Calculated properties

Calculations on In2GaAl2P2As3 (Pm) with PET-OMAD-S (machine-learned potential) yield a polycrystalline shear modulus in the Voigt-Reuss-Hill approximation of 32.27 GPa, a VRH-averaged elastic modulus E of 83.11 GPa, a largest normal-mode wavenumber at the simulation cell's Brillouin-zone center of 426.2 cm⁻¹ and an energy relative to the composition-weighted average of Ga3Al2P2As3 and In3Al2P2As3 in their Cm forms of 0.044 meV atom⁻¹. With PW91, we obtain for the (100) surface plane of TaW (C2/m) (6.4-Å-thick slab) an electron work function of 4.1 eV. Calculations on the (11-20) surface plane of TaNbC2 (P-6m2) (7.4-Å-thick slab) with GGA-PBE yield an average DOS within approximately ±0.2 eV of the Fermi level of 0.525 states/eV per atom. With r²SCAN, we obtain for the (001) surface plane of face-centered cubic titanium (12.2-Å-thick slab) an average DOS within approximately ±0.2 eV of the Fermi level of 1.946 states/eV per atom. Calculations on a 2D form of In5GaSe5S (Cm) (1-layer-thick film) with DFT-LDA (remark: doubtful) yield an electron affinity of 4.5 eV. With MACE-MPA-0+D3(BJ) (machine-learned potential), we obtain for an O-on-N substitution in Ga2Al2NP3 (C2) (1-in-4 replacement) a ΔE_sub of -2.3 eV. Calculations on a neutral Mg vacancy (next to 6 Br) in Mg2FeClBr5 (P3m1) (simulation box of 36 atoms) with rVV10 yield an average DOS within approximately ±0.4 eV of the Fermi level of 0.525 states/eV per atom, a DOS spin polarization near EF of -44.83 %, a total spin magnetic moment of the cell of 15.28 μB and a maximum atom-resolved spin moment of 3.530 μB. Calculations on a neutral Sn-on-S antisite in PbSnSSe (R3m) (pure-element reservoirs, 28-atom supercell) with PET-MAD-S 1.6 (machine-learned potential) yield an E_f of 2.3 eV. Calculations on Hf5ZrN6O3 (Cm) with GGA-PBE yield a computed bandgap of 1.9 eV. With GGA-PBE, we obtain for hexagonal manganese monotelluride (remark: not the ground state) a net magnetization of 2.0 μ_B/atom. When NbN (phase not stated) is measured, the work function is 3.92 eV. With RPBE, we obtain for the (11-20) surface of WC-type NbN (P-6m2) (11.8 Å film) an electron work function of 3.9 eV. With GGA-PBEsol, we obtain for the (0001) surface plane of lutecium (P6_3/mmc) (10.7-Å-thick slab) an average DOS within approximately ±0.2 eV of the Fermi level of 2.181 states/eV per atom.